Calculated properties

crystal & method & minimum adsorbate–surface Al–Cu distance [Å] & d_min(Al_ads-Al_surf) [Å] & minimum adsorbate–surface I–Al distance [Å] & Al-Cl bond length of the adsorbed species [Å] & Al-I bond length of the adsorbed species [Å] \\
\hline
adsorbed AlClI on θ-CuAl2(101) with mixed Al/Cu termination & rev-vdW-DF2 & 2.35 & 2.75 & 2.97 & 2.12 & 2.64 \\